First-principles data

rSCAN gives cubic AlCNi3 (Pm-3m) (biaxially strained by -2.25% in the (001) plane) a DOS within ~0.2 eV of EF of 0.383 states/eV per atom.

PBEsol gives Cu2AsBr (R3m) a DOS within ~0.2 eV of EF of 0.344 states/eV per atom and an average band velocity magnitude at EF of 5.052 10⁵ m/s.

PBEsol predicts that monoclinic Mg4Ni3 (C2/m) has a DOS within ~0.2 eV of EF of 0.616 states/eV per atom.

r2SCAN gives orthorhombic In2Al2N3P (Pmm2) (biaxially strained by +0.75% in the (001) plane) a DOS within ~0.2 eV of EF of 0.058 states/eV per atom, a strain energy of 0.786 meV per atom and an avg. in-plane stress (+ = tension) of 1.097 GPa.

revPBE gives tetragonal Sr2CuCrO4 (P4/mmm) (remark: not the ground state) a DOS within ~0.2 eV of EF of 0.318 states/eV per atom, an electron spin polarization in an energy window around EF of 72.65 % and a largest on-site spin moment of 2.612 μB.

PBE gives tetragonal LaAgPb5 (P4/mmm) (biaxially strained by +1.5% in the (001) plane) a DOS within ~0.2 eV of EF of 0.466 states/eV per atom and an avg. in-plane stress (+ = tension) of 0.451 GPa.

r2SCAN gives ThCo2Sn2 (P4/nmm) (spins alternating (110) planes) a DOS within ~0.2 eV of EF of 0.788 states/eV per atom, an electron spin polarization in an energy window around EF of -2.12 % and a largest on-site spin moment of 1.036 μB.

r2SCAN+D4 gives monoclinic InCuH2O2 (C2) (at p = 4 GPa) a DOS within ~0.2 eV of EF of 0.045 states/eV per atom.

PBE+D3(BJ) predicts that tetragonal CuSnO2 (P4/nmm) has a DOS within ~0.2 eV of EF of 0.375 states/eV per atom.

LAK predicts that orthorhombic Hf3VCN3 (Amm2) has a DOS within ~0.2 eV of EF of 0.277 states/eV per atom, an electron spin polarization in an energy window around EF of 18.36 % and a largest on-site spin moment of 1.915 μB.

PW91 gives tetragonal CrNbN2 (P4/mmm) (ε_[001] = +1.6%, uniaxial) a DOS within ~0.2 eV of EF of 0.456 states/eV per atom, an average band velocity magnitude at EF of 5.930 10⁵ m/s, an electron spin polarization in an energy window around EF of 7.34 % and a largest on-site spin moment of 2.729 μB.

PBE predicts that Nb3W3Zn4 (Amm2) has a DOS within ~0.2 eV of EF of 0.395 states/eV per atom.